single Cu adatom on the Cu_0.75Ti_0.25 surface alloy on Cu(100) (alloyed in the top layer only); r2SCAN+rVV10 (remark: this method missed its lab check on metal adatoms; the added element's arrangement is assumed); energy of adsorption from the free atom (negative for stable adsorption) -3.607 eV
W monomer on Mo(110) with a quarter of the first-layer atoms replaced by Si; r2SCAN+rVV10 (remark: this method missed its lab check on metal adatoms; the added element's arrangement is assumed); energy of adsorption from the free atom (negative for stable adsorption) -6.072 eV
single C atom adsorbed on monolayer MoS2; PBEsol (remark: not checked against measurements; the adatom is metastable, as it's lower once it enters or rearranges the surface); energy of adsorption from the free atom (negative for stable adsorption) -2.893 eV
Mo monomer on W(110) with a quarter of the first-layer atoms replaced by Si; PBEsol (remark: the same calculation in r2SCAN+rVV10 missed its lab check on metal adatoms; the added element's arrangement is assumed); energy of adsorption from the free atom (negative for stable adsorption) -5.905 eV
single W adatom on one layer of pseudomorphic Mo on Ru(0001); RPBE (remark: the same calculation in r2SCAN+rVV10 missed its lab check on metal adatoms; the added element's arrangement is assumed); energy of adsorption from the free atom (negative for stable adsorption) -6.153 eV
Ag adatom on Al(111); r2SCAN+rVV10 (remark: this method missed its lab check on metal adatoms); energy of adsorption from the free atom (negative for stable adsorption) -2.394 eV
a single Ru adatom on Ta(110) with Zr in a quarter of its top layer; RPBE (remark: the same calculation in r2SCAN+rVV10 missed its lab check on metal adatoms; the added element's arrangement is assumed); energy of adsorption from the free atom (negative for stable adsorption) -6.593 eV
Ru monomer on Co(0001) with a quarter of the first-layer atoms replaced by Ge; RPBE (remark: the same calculation in r2SCAN+rVV10 missed its lab check on metal adatoms; functionals disagree on its spin; the added element's arrangement is assumed); energy of adsorption from the free atom (negative for stable adsorption) -3.695 eV